Computed values

According to r2SCAN+rVV10, the reaction O-H* + Ni(EtCp)2 → O-Ni(EtCp)* + EtCpH (first ligand exchange) on α-cristobalite SiO2(101) surface with a single-silanol density of 4.9 nm⁻² (A = 1.63 nm² per surface cell) has a Ni-O bond length of the newly formed bond in the product of 1.81 Å.